Task: estimate the r2SCAN+rVV10 result for a single Ru adatom on diamond(111), with one H on each top C atom (remark: this method missed its lab check on metal adatoms; it has partly or wholly broken a bond of the surface).
Answer: E_ads (vs. isolated atom, negative = bound) -1.061 eV

Task: estimate the transition-state theory on r2SCAN+rVV10 result for the reaction In-O + H2O → In-OH + H-O of one molecule with one In-O bond in glassy InGaZnO₄ (at one 2.12 Å bond picked for a low transition state, with the attacked In bonded to 6 O, and the leaving O to 1 Zn and 2 In at angles of 116° and 138° to the bond) (remark: not checked against measurements; a learned potential made the glass; other bonds change too; may be several orders of magnitude too high; the search is unsure in glasses with a metal; the attacked bond doesn't fully break; no tunnelling or back reaction).
Answer: lg r at 25 °C (reaction frequency r per bond in s⁻¹, gas uptake equilibrated at 1 bar) 8.4

Task: estimate the r2SCAN+rVV10 result for tricarbonyl(trimethylenemethane)ruthenium adsorbed on TiN(100) (clean surface) (1.16 nm² cell) (remark: not checked against measurements).
Answer: adsorption energy for molecular (undissociated) adsorption, negative if favourable -1.53 eV

Q: What does PBE0-D3(BJ)/SMD//B3LYP-D4 give for Si–O bond cleavage in the silicon oxynitride cluster model Si(NHSiH₃)(OSiH₃)(OH)-OSiH₃ by H₃PO₄ in aqueous solution (3 further explicit waters, etchant at 1 mol/L, associative path) (remark: this method missed its lab check; the change with temperature is unreliable)?
A: The log10 of the per-bond transition state theory rate in s⁻¹ at 80 °C in 1 M etchant is 1.4 and the log10 of the per-bond transition state theory rate in s⁻¹ at 160 °C in 1 M etchant is 1.3.

Task: estimate the ωB97M-V/C-PCM//B3LYP-D4 result for the aqueous oxidation of the Si-Si bond of SiH3-SiH3 (a cluster model of silicon) by H2O2 with NH3 (3 further explicit waters, etchant at 1 mol/L, its parts already together, multistep oxidation) (remark: this method missed its lab check).
Answer: Gibbs free energy of the reactant complex relative to the separated reactants at 25 °C 37.2 kJ mol⁻¹, ΔG_TS1 relative to the sum of the isolated reactants (Si–O bond making, T = 25 °C) 61.9 kJ mol⁻¹, free energy of the adduct intermediate relative to the isolated reactants at 25 °C 58.5 kJ mol⁻¹, Gibbs free energy change from the free reactants to the second transition state (Si–O bond forms as the Si–Si and O–O bonds break) at 25 °C 87.3 kJ mol⁻¹ and Gibbs free energy of the product complex relative to the separated reactants at 25 °C -473.5 kJ mol⁻¹

Task: estimate the ωB97M-V/SMD//B3LYP-D4 result for the third transition state in the aqueous cleavage of the Ti-O bond of Ti(OH)3-OTi(OH)3 (a cluster model of TiO2) by H2O2 (keeping its O-O bond) (3 further explicit waters, etchant at 1 mol/L, a path on which the metal first binds the new group; at this point: Ti-O forms and H transfer).
Answer: Wiberg bond index of the Ti–O bond to the leaving group 0.70, intrinsic atomic orbital (IAO) charge on the Ti center 1.47 e, intrinsic atomic orbital (IAO) charge of the departing oxygen -0.77 e and Wiberg bond index (WBI) for the incipient Ti–O bond 0.50

Q: What does PBE0-D3(BJ) give for gaseous IrCl2 (remark: spin-orbit coupling is treated only roughly)?
A: The central-atom-to-ligand Ir-Cl distance is 2.175 Å, the IAO partial charge of the central Ir atom is 0.68 e and the Bader charge of the central Ir atom is 0.78 e.

Q: What does DD-RSH-CAM give for the molybdenum interstitial in zinc-blende gallium monoarsenide [#216] (remark: a lower state may be missing; this method missed its lab check)?
A: The most positive stable charge is 2 e and the lowest stable charge state q is 0.00 e.